the gas-phase dissociative ionization e⁻ + Sn(hmds)2 → Sn(hmds) + hmds⁺ (rearranged) + 2 e⁻, hmds: bis(trimethylsilyl)amido / r²SCAN-D4//ωB97X-D3(BJ) (remark: not checked against measurements) / thermochemical threshold at 0 K: 8.91 eV
rutile TiO2 with 1 Sc for Ti and 1 interstitial H in 16 formula units, lowest arrangement found, stress-free, space group P1 / DFT-PBEsol (remark: not checked against measurements; the rutile cell can't hold a distortion that may lower it) / calculated band gap: 1.95 eV
O_i in a-In-Ga-Zn-O (In:Ga:Zn = 10:1:1), peroxide site, bond lengths at q = 0: O–In 2.09 and 2.24 Å on one end, O–Zn 2.06 Å and O–In 2.14 Å on the other / DFT-r2SCAN (remark: a learned potential made the glass; not checked against measurements, and a related check on crystals missed; a single hole may be bound too weakly; one site in one model; a lower form of another sort isn't counted) / transition level ε(0/−) measured down from the CBM: 0.40 eV / transition level ε(−/2−) measured down from the CBM: 0.90 eV / acceptor ionization energy (0/−): 0.80 eV / transition level ε(−/2−) measured from the VBM: 0.30 eV
gas-phase dissociation AlMe(AsH3)⁻ → Al(AsH3) + CH3⁻ / ωB97M-V//ωB97X-D3(BJ) (remark: not checked against measurements; more diffuse functions might bind the anion more; the ion is at best metastable) / D(0 K): 2.91 eV